Simulation summary

Task: estimate the r²SCAN result for an In atom (bonded to 5 O at 2.08 to 2.25 Å) in In-Ga-Zn oxide (amorphous, 10:1:1 metal atomic ratio) (defect-free quenched configuration #1) (remark: such values missed their lab check, which had only other elements; a learned potential made the glass).
Answer: ¹¹⁵In C_Q 231 MHz and asymmetry ηQ of the quadrupole coupling tensor 0.67

Q: What does PW6B95-D3(BJ)//ωB97X-D3(BJ) give for the gas-phase protolysis Si(CH3)3(N(CH3)2) + HCl → SiCl(CH3)2(N(CH3)2) + CH4?
A: The ΔH_rxn at 298 K is -126.8 kJ/mol.

Task: estimate the HSE06 on r²SCAN geometries result for an O atom (bonded to 2 In and 1 Ga; 3.23 Å from the defect) at interstitial H (charge +1; as a hydroxyl; nearest metals Ga at 2.5 Å, Zn at 2.5 Å, In at 3.0 Å, Ga at 3.4 Å and In at 3.4 Å) in amorphous In-Ga-Zn oxide (In:Ga:Zn = 1:4:1) (remark: such values missed their lab check; a learned potential made the glass).
Answer: C_Q (e²qQ/h) of ¹⁷O 6.57 MHz

Task: estimate the transition-state theory on rev-vdW-DF2//r²SCAN+rVV10 result for the reaction HfCl4 → HfCl3* + Cl* at a full inhibitor layer of butanethiol (bound by BuSH → C4H9S* + H*; 2.5 per nm²) on clean TiC(100) (1.21 nm² slab cell, gas phase at 10 Pa) (remark: not checked against measurements; an unconfirmed saddle; the product can fall back, so it assumes a further step that takes 1 s; with estimated vibrations).
Answer: log10 of the site-normalised net rate (s⁻¹) at 150 °C, parallel reactions not considered -8.0, log10 of the site-normalised net rate (s⁻¹) at 250 °C, parallel reactions not considered -6.3 and log10 of the site-normalised net rate (s⁻¹) at 350 °C, parallel reactions not considered -5.1

Task: estimate the r²SCAN+rVV10 result for a gain peak (mostly the O-H stretch of weakly hydrogen-bonded OH bonded to Si; the 3rd highest in wavenumber of 4 such) in the infrared difference spectrum (after less before, reacting groups only, field normal to the surface, 20 cm-1 line width) of the step O-H* + MoOCl4 → O-MoOCl3* + HCl on SiO₂(101) (α-cristobalite, 4.9 single silanols/nm²) (A_cell = 1.6 nm²) (remark: not checked against measurements; the product may have lower forms).
Answer: infrared intensity per cell of a single line as high as the gain peak 16 km/mol

Task: estimate the r²SCAN+rVV10 result for pyrrole adsorbed on bare Ge(100), with buckled dimers (p(2×2)) (undissociated, 0.78 molecules/nm²).
Answer: shortest C(adsorbate)-Ge(surface) bond length 2.33 Å, largest Δd(C-C) on adsorption 0.032 Å, largest-magnitude change in C-N bond length on adsorption (signed) -0.027 Å and largest-magnitude change in N-H bond length on adsorption (signed) 0.013 Å

Q: What does r²SCAN+rVV10 give for polar orthorhombic (Pca21) Hf₀.₅Zr₀.₅O₂ with Gd on 6.25% of the cation sites and compensating vacancies on 1.56% of the O sites ((111) film, +3% biaxial strain, one Hf₁₅Zr₁₅Gd₂O₆₃ SQS)?
A: The volume per cation is 35.04 Å³, the average polar anion displacement relative to the fluorite structure is 0.224 Å and the mean of the two in-plane normal stresses (positive in tension) is 8.1 GPa.

Q: What does HSE06-D3(BJ)//r²SCAN+rVV10 with a ωB97M-V cluster correction give for the etch step (*Si)2(*SiH)Si(NH2) + HF(g) + H2O(g) → (*Si)2(*SiH)SiF + H2O(g) + NH3(g) (HF replacing NH2, with H2O as the proton's relay) on Si(100)-(2×1) surface with one NH₂ and one H per dimer (all NH₂ on the same side of the dimer row) (1.18 nm² slab model) (remark: r2SCAN+rVV10 missed its lab check on barriers)?
A: The energy barrier from the adsorbed reactants to the transition state is 0.68 eV, the ETS (relative to separated reactants) is -0.60 eV, the backward barrier from the surface-bound products is 0.93 eV and the overall energy barrier (largest increase from any state to a subsequent one, including desorption) is 0.71 eV.

Task: estimate the r²SCAN+rVV10 result for one antimony atom on an unsupported, defect-free monolayer of 1T-PtSe₂ (remark: this method missed its lab check; may not be converged; a lower state that displaces an atom of the sheet isn't counted).
Answer: E_bind at the most favourable binding site, free-atom reference, positive when bound 1.04 eV and energy of the Sb atom at its global minimum site, bulk Sb as reference 1.75 eV

Q: What does ωB97M-V without VV10//ωB97X-D3(BJ) give for gaseous Mg(NH2) (name: amidomagnesium)?
A: The permanent electric dipole moment is 1.25 D.

Task: estimate the a mean-field microkinetic model on RPBE//rev-vdW-DF2 (worse than guessing on published processes) result for thermally activated ALD of Ir on the (111) face of iridium by dosing (EtCp)Ir(1,3-CHD) and then HCHO (doses: 10 Pa for 2 s then 100 Pa for 10 s, with 5 s purges, chd: 1,3-cyclohexadiene) (remark: this model missed its lab check; the model has no sink for the precursor's carbon, so any that stays limits growth; no growth of Ir; that may be false, as this functional puts deposition too far uphill).
Answer: net Ir GPC at 100 °C 0.00 atoms/nm², net Ir GPC at 200 °C 0.00 atoms/nm², net Ir GPC at 300 °C 0.00 atoms/nm² and net Ir GPC at 400 °C 0.00 atoms/nm²

Task: estimate the LAK on r²SCAN geometries result for an O atom (bonded to 2 In and 2 Ga; 3.14 Å from the defect) at interstitial H (charge +1; as a hydroxyl; nearest metals Ga at 2.5 Å, Ga at 2.6 Å, In at 2.7 Å, In at 3.0 Å and In at 3.0 Å) in amorphous indium gallium oxide with an atomic In:Ga ratio of 1:1 (remark: such values missed their lab check; a learned potential made the glass).
Answer: C_Q (e²qQ/h) of ¹⁷O 2.29 MHz

Task: estimate the B3LYP-D4/C-PCM with no outer waters result for [MoO₂F₂(OH)₂]3− in water (spin doublet, distorted octahedral coordination).
Answer: O–H bond length for the most positively charged H 0.969 Å, ZPE 87.5 kJ/mol and coordination number of Mo 6

Q: What does ωB97M-V//ωB97X-D3(BJ) give for the gas-phase dissociation SnCl2(PMe3) → SnCl(PMe3) + Cl (remark: not checked against measurements)?
A: The energy required to break the bond at T = 0 K is 4.04 eV.

Q: What does r²SCAN+rVV10 give for F adatom on free-standing monolayer 2H-MoTe₂ (remark: not checked against measurements)?
A: The binding energy of the free neutral atom to the sheet (positive if bound) is 2.24 eV.

Q: What does ωB97M-V/SMD//B3LYP-D4 with 12 explicit outer waters plus a DLPNO-CCSD(T) correction found without them give for the aqueous half-reaction [Ge(OH)3(H2O)2]⁺ + 2 e⁻ ⇌ [Ge(OH)3]⁻ + 2 H2O (remark: the method's mean absolute error on like measurements is 0.09 V)?
A: The standard electrode potential vs SHE is -0.46 V.